DFT results

Task: estimate the r2SCAN+rVV10 result for C2H3N3S in P21/c.
Answer: energy offset between the first and second valence bands 0.00 eV

Task: estimate the r²SCAN result for filled skutterudite Fe4ThP12.
Answer: energy offset between the first and second valence bands 0.21 eV

Q: What does r²SCAN give for Li4GeSe4 in Cmcm?
A: The energy offset between the first and second valence bands is 0.02 eV.

Task: estimate the r2SCAN+rVV10 result for SrGe3Cl8 in Cm.
Answer: energy offset between the first and second valence bands 0.09 eV

Task: estimate the r²SCAN result for Li4SmY3S8 in R-3m.
Answer: energy offset between the first and second valence bands 0.09 eV

Task: estimate the r2SCAN+rVV10 result for C12H14I2N2 in P21/c.
Answer: energy offset between the first and second valence bands 0.00 eV

Task: estimate the r2SCAN+rVV10 result for CuInSiSe4 in I-4.
Answer: energy offset between the first and second valence bands 0.00 eV

Task: estimate the r²SCAN result for Sr10N5Br4Cl in R-3m.
Answer: energy offset between the first and second valence bands 0.00 eV